First-principles data

orthorhombic AuSn (Fddd) by r2SCAN meta-GGA (remark: doubtful) => closest interatomic contact involving gold 2.821 Å